First-principles data

At the r2SCAN meta-GGA level, intermetallic Pt2Rh3Al5 [P4/mmm, no. 123] shows an E_form of -1.08 eV per atom.
According to DFT-LDA, Ca2O2Br2Cl [Cm, no. 8] has an E_form of -2.06 eV per atom.
According to DFT (PBEsol), CaHP [Pnma, no. 62] has an E_form of -0.76 eV per atom.
According to rVV10, magnesium iodide [R-3m, no. 166] has an E_form of -1.39 eV per atom. Experiment gives MgI2 (P-3m1) a formation enthalpy of -86 kcal/mol, or -1.24 eV/atom (298 K).
According to r2SCAN meta-GGA, LaRhNiZn [R3m] has an E_form of -0.49 eV per atom.
According to SevenNet-l3i5 (machine-learned potential), Mn8CN [Fm-3m, no. 225] has an E_form of -0.05 eV per atom.
According to r²SCAN+D3(BJ), AgInSTe [I212121, no. 24] (remark: doubtful: it includes the strain energy of another functional's geometry) has an E_form of -0.44 eV per atom.
At the r2SCAN meta-GGA level, Hg2Zn5STe6 [R3m, no. 160] shows an E_form of -0.46 eV per atom.
At the r2SCAN meta-GGA level, Rb2LiSb (rubidium lithium antimonide) [F-43m, no. 216] shows an E_form of -0.46 eV per atom.
According to MACE-MPA-0 (machine-learned potential), Pr2Sn2O5S2 [I4/mmm, no. 139] has an E_form of -2.15 eV per atom.
According to HSE06 hybrid DFT, Ga2AlBSb4 [R3m] (remark: doubtful: it includes the strain energy of another functional's geometry) has an E_form of 0.02 eV per atom.
At the TM level, intermetallic BaPdZn2 [R-3m, no. 166] (remark: doubtful: the cell isn't fully relaxed) shows an E_form of -0.33 eV per atom.